Q: What does r2SCAN give for interstitial Ag in rutile GeO2 (P42/mnm) (in the lowest form on its migration path) (remark: not checked against measurements)?
A: The charge-state +2 relaxation volume, Fermi level pinned to the valence band edge is 24.0 Å^3 and the charge-state +2 relaxation volume, Fermi level pinned to the conduction band edge is 40.5 Å^3.

Task: estimate the HSE06 result for a vanadium dopant on a Zr site in monoclinic zirconium dioxide (#14) (lowest-energy configuration for each charge state) (remark: not checked against measurements).
Answer: charge-state +1 relaxation volume, Fermi level pinned to the valence band edge -2.8 Å^3, charge-state +1 relaxation volume, Fermi level pinned to the conduction band edge -3.4 Å^3, dΔE_f/dε for (001) in-plane biaxial strain (positive in tension), q = +1, ε_F = 0 at the VBM 210 meV/% and strain coefficient of the formation energy for uniaxial stress along [100], tension positive, charge state q = +1, E_F = VBM 67 meV/%

Q: What does HSE06 give for a Mn dopant on a Zn site (Mn_Zn) in zinc blende ZnSe (#216) (lowest-energy configuration for each charge state) (remark: not checked against measurements)?
A: The relaxation volume in charge state 0 is 5.5 Å^3, the dE_f/dε for biaxial strain in the (001) plane, tension positive, q = 0 is -18 meV/% and the strain derivative of the defect formation energy under uniaxial tension along [110], charge state 0 is -9 meV/%.

Q: What does r2SCAN give for Si on Hf's site next to Ti on Hf's site in HfO2 (Pca21) (in its lowest form at each charge) (remark: not checked against measurements)?
A: The charge-state -1 relaxation volume, Fermi level pinned to the valence band edge is -4.5 Å^3 and the charge-state -1 relaxation volume, Fermi level pinned to the conduction band edge is -6.3 Å^3.